{"formula": "Ir(C2H4)2Cp/N2H4 thermal ALD process for Ir on Ir(100)", "case": "doses: 10 Pa for 2 s then 100 Pa for 10 s, with 5 s purges", "xc": "a mean-field microkinetic model on optB88-vdW//rev-vdW-DF2 (worse than guessing on published processes)", "remark": "this model missed its lab check; the model has no sink for the precursor's carbon, so any that stays limits growth; no sign that the precursor is stable", "highest temperature of the ALD window (scanned from 50 to 400 °C) [°C]": 400}
{"formula": "amorphous gallium-zinc oxide (5:1 Ga:Zn)", "case": "O atom (of a hydroxyl; neighbours Ga at 1.82 Å (which has 4 O), Ga at 1.85 Å (4 O); H at 1.089 Å; 1.09 Å from the defect) at an O vacancy with two H 2.7 and 4.2 Å away (charge +2; as one H on metal and a hydroxyl; the missing O was bonded to 3 Ga; the metals nearest to the vacant site are Ga at 2.0 Å, Ga at 2.1 Å, Ga at 2.4 Å, Ga at 2.8 Å and Ga at 3.4 Å)", "xc": "HSE06 on r2SCAN geometries", "remark": "such values missed their lab check; a learned potential made the glass", "quadrupole coupling C_Q of ¹⁷O [MHz]": 6.07, "field-gradient asymmetry η": 0.30}
{"formula": "wurtzite AlN", "sg": "P6_3mc", "case": "complex formed by sulfur on the nitrogen site and boron on the aluminum site, charge 0, spin 1/2, about Cs symmetry, nucleus: Al with 4 N at 1.90 to 1.97 Å, 3.24 Å from the atom with the most spin", "xc": "r2SCAN on HSE06 geometries", "remark": "this charge is never the stable one; the isotropic part lacks core polarization", "isotropic ²⁷Al hyperfine coupling a [MHz]": 97.4, "axial ²⁷Al hyperfine coupling b (A∥ = a + 2b) [MHz]": 3.27}
{"formula": "the reaction RuO(OH)* → RuO* + OH* on Al/Ru-terminated RuAl(110)", "xc": "rev-vdW-DF2", "Ru-O distance in the transition state (breaking bond) [Å]": 2.97, "magnitude of the transition state's imaginary frequency (rigid slab) [cm-1]": 35, "net Bader charge on the adsorbate in the transition state [e]": -2.02, "zero-point correction to the forward barrier [eV]": -0.03}